DFT results

We ran HSE06 on Y₃BiO₇ (Cmcm, orthorhombic) and found that its calculated band gap is 2.9 eV.

We ran PBEsol on InGa₂AlP₄ (I-4, tetragonal) and found that its volume is 21 Å³ per atom.